We ran r²SCAN+rVV10 on LiBr [F-43m] and found that its density ρ is 2.95 g cm⁻³, its decomposition energy ΔE_d (compound minus competing phases) is 16 meV per atom and its cohesive energy E_c is 3.27 eV per atom. In experiments on LiBr (Fm-3m), the density is 3.464 g/cm³ (298 K, given as specific gravity). In experiments on LiBr (NaCl type, Fm-3m), the cohesive energy is 3.23 eV per atom.
We ran r²SCAN on LaFeN2 [I-42d] and found that its density ρ is 6.46 g cm⁻³, its decomposition energy ΔE_d (compound minus competing phases) is 244 meV per atom and its cohesive energy E_c is 5.31 eV per atom.